Calculated properties

Calculations on orthorhombic Hf2CSi (Pmn2_1) with PBEsol yield a Debye temperature from elastic constants of 314.4 K.
Calculations on Nb5Ti (C2/m) with PBEsol yield a Debye temperature from elastic constants of 236.1 K.
Calculations on monoclinic VNi5 (C2/m) with HSE06 yield a Debye temperature from elastic constants of 478.0 K.
Calculations on orthorhombic RbNaAuBi (Ama2) with HSE06 yield a Debye temperature from elastic constants of 81.39 K.
Calculations on trigonal BeZn5Se6 (P3m1) with PBEsol yield a Debye temperature from elastic constants of 287.3 K.
With PBEsol, we obtain for ZrTi2Pt3Si3 (P3m1) a Debye temperature from elastic constants of 358.7 K.
With PBEsol, we obtain for AlPS4 (I-4) a Debye temperature from elastic constants of 310.7 K.
Calculations on SrRuNi (Imma) with PBEsol yield a Debye temperature from elastic constants of 310.2 K.
With PBEsol, we obtain for tetragonal NbPdZn2 (P4/mmm) (remark: doubtful: it relaxed to a cell whose proportions differ from the given one's by over 8%) a Debye temperature from elastic constants of 324.1 K.
Calculations on Na2ScO6Cl (R-3) with SOGGA yield a Debye temperature from elastic constants of 715.3 K.
Calculations on In2B2P3Sb (R3m) with PBEsol yield a Debye temperature from elastic constants of 364.0 K.
Calculations on monoclinic Mg2TiTaN4 (P2/m) with PBEsol yield a Debye temperature from elastic constants of 739.7 K.
Calculations on YAgSSe (R-3m) with PET-MAD-S 1.6 (machine-learned potential) yield a Debye temperature from elastic constants of 190.5 K.
Calculations on Ge5Sb3 (Pm-3m) with MACE-MPA-0 (machine-learned potential) yield a Debye temperature from elastic constants of 248.0 K.
With PBEsol, we obtain for monoclinic CuCdAlS3 (Cm) a Debye temperature from elastic constants of 314.1 K.
With PET-OMAD-S (machine-learned potential), we obtain for monoclinic Si2Ge3C (Cm) a Debye temperature from elastic constants of 466.0 K.
With PBEsol, we obtain for LiTa3O8 (Cm) a Debye temperature from elastic constants of 387.5 K.
With PBEsol, we obtain for cubic BTaO4 (F-43m) a Debye temperature from elastic constants of 394.6 K.
With MACE-MPA-0 (machine-learned potential), we obtain for Sr3ZnCuO5 (Imm2) a Debye temperature from elastic constants of 429.0 K.
With PBEsol, we obtain for orthorhombic CsKAuSb (Ama2) a Debye temperature from elastic constants of 102.0 K.
Calculations on Zn5S4Te (I-4m2) with rev-vdW-DF2 yield a Debye temperature from elastic constants of 301.2 K.
Calculations on monoclinic Os2O5 (C2/m) with r²SCAN yield a Debye temperature from elastic constants of 364.2 K.
Calculations on trigonal Zr2S (P-3m1) with r²SCAN yield a Debye temperature from elastic constants of 368.5 K.
With PBEsol, we obtain for orthorhombic LuTaGe4 (Amm2) (remark: doubtful: it relaxed to a cell whose proportions differ from the given one's by over 8%) a Debye temperature from elastic constants of 333.8 K.
With LDA, we obtain for trigonal Ca2CdTe3 (P-3m1) a Debye temperature from elastic constants of 234.6 K.
Calculations on orthorhombic Ag2CuSnS4 (Fmm2) with PET-OMat-S (machine-learned potential) yield a Debye temperature from elastic constants of 222.2 K.
With PBEsol, we obtain for orthorhombic Ti2VGe6 (C222) a Debye temperature from elastic constants of 512.1 K.
Calculations on rhombohedral BaAsH (R3m) with PBEsol yield a Debye temperature from elastic constants of 219.5 K.
Calculations on orthorhombic In2Ga3Sb2As3 (Imm2) with MACE-MPA-0 (machine-learned potential) yield a Debye temperature from elastic constants of 228.2 K.
With HSE06, we obtain for orthorhombic Sc4As3S (Cmmm) a Debye temperature from elastic constants of 462.8 K.
Calculations on orthorhombic Hf2ZrPd3Zn6 (Imm2) with PBEsol yield a Debye temperature from elastic constants of 224.5 K.
With PBEsol, we obtain for orthorhombic BaMg2SeS2 (Immm) a Debye temperature from elastic constants of 317.9 K.